DFT results

## rhombohedral ordered Hg0.2Zn0.8S0.2Se0.8 (space group R3m)
DFT (PBEsol) results
calculated min. direct gap: 0.204 eV